compound; space group; functional; remark; result
monoclinic CuInTe2; Cm; LDA; -; DOS within ~0.4 eV of EF 0.156 states/eV per atom
cubic MgMo2Se4; Fd-3m; PBEsol+SOC; not the ground state; "DOS within ~0.4 eV of EF 0.416 states/eV per atom; maximum local spin moment 2.354 μB; maximum magnitude of the site-projected orbital moment 0.035 μB"